saddle point for the gas-phase RhF6 + Zn(C2H5)2 → Rh(C2H5)F5 + Zn(C2H5)F ligand-exchange reaction, quartet path, step 1 of 2; ωB97X-D3(BJ); summed atomic spin populations Σρ_spin of the reactant 1 fragment: 1.09